Computed values

| formula | symmetry | system | theory | remark | energy of formation [eV/atom] | lab value |
|---|---|---|---|---|---|---|
| CaMgSn2O6 | R3 | - | HSE | - | -2.2 | - |
| BiSb3SeTe5 | Cm | - | r2SCAN+D4 | doubtful: it includes the strain energy of another functional's geometry | -0.2 | - |
| Sc3RhGaAl2SnGe | Pm | - | GGA-PBEsol | - | -0.8 | - |
| BaVNiP2 | I-4m2 | - | MACE-MPA-0 (machine-learned potential) | - | -0.9 | - |
| SnPbTi2O6 | I4mm | - | HSE | - | -2.4 | - |
| FeAl3 | P42/mnm | - | LDA | doubtful: it includes the strain energy of another functional's geometry | -0.4 | FeAl3 (C2/m): formation enthalpy = -112.1 kJ/mol (298 K) |
| ScTi2Sb | Cmcm | - | SCAN+rVV10 | doubtful: it includes the strain energy of another functional's geometry | -0.6 | - |
| YRu2Ge2 | I4/mmm | - | r²SCAN | - | -0.7 | - |
| VPd2Au | R3m | - | GGA-PBEsol | - | -0.1 | - |
| SrSc2In3 | P4/mmm | - | LDA | doubtful: it includes the strain energy of another functional's geometry | -0.5 | - |
| BaSrPt2Te2 | Imm2 | - | SOGGA | - | -1.1 | - |
| MgMnPd6 | I4mm | - | PET-OMat-S (machine-learned potential) | - | -0.4 | - |
| Ta2Ni3 | P4/nmm | - | optPBE-vdW | doubtful: it includes the strain energy of another functional's geometry | -0.3 | - |
| MgYPd | Pnma | - | HSE | doubtful: it includes the strain energy of another functional's geometry | -0.8 | - |
| PbBrI | P-62m | - | PET-OMat-S+D3(BJ) (machine-learned potential) | - | -1.0 | - |
| Fe2Pt2PdNi2 | C2/m | - | r²SCAN | - | -0.2 | - |
| Ti3TaMn2 | P4/mmm | - | MACE-MPA-0 (machine-learned potential) | - | -0.2 | - |
| LaPd2Ga | P63/mmc | - | r2SCAN+SOC | doubtful: it includes the strain energy of another functional's geometry | -0.9 | - |
| SrAg2Al2 | P4/nmm | - | PET-OMat-S (machine-learned potential) | - | -0.3 | - |
| TaRuCoZn | F-43m | - | r2SCAN+rVV10 | - | -0.3 | - |
| TaS2H | R3m | nanosheet, layer number N = 1 | r2SCAN+D3(BJ) | - | -1.0 | - |
| B4AlSb2PAs2 | Imm2 | - | PET-MAD-S 1.6 (machine-learned potential) | - | 0.1 | - |
| IrCoAl2 | P4/mmm | - | GGA-PBEsol | - | -0.8 | - |
| tantalum(III) nitride | I41md | - | LDA | doubtful: it includes the strain energy of another functional's geometry | -1.5 | TaN (hexagonal): formation enthalpy = -251 kJ/mol (298 K) |
| Ni6InSn | P-6m2 | - | OFR2 | doubtful: it includes the strain energy of another functional's geometry | -0.1 | - |
| barium titanium selenide | P3m1 | - | LDA | doubtful: it includes the strain energy of another functional's geometry | -1.2 | - |
| SrAg2GaS4 | I-42m | - | r2SCAN+D3(BJ) | doubtful: it includes the strain energy of another functional's geometry | -1.0 | - |
| Ga2Al2Te3Se3 | P1 | - | LDA | doubtful: it includes the strain energy of another functional's geometry | -0.5 | - |
| Ti2NiAl3 | P63/mmc | - | GGA-PBEsol | - | -0.5 | - |
| HfZrO | P3m1 | - | WC | doubtful: it includes the strain energy of another functional's geometry | -1.9 | - |
| Y4Sb3Bi | I4/mmm | - | MACE-MPA-0 (machine-learned potential) | - | -1.1 | - |
| Cu4SnPb7 | P-43m | - | GGA-PBEsol | - | 0.2 | - |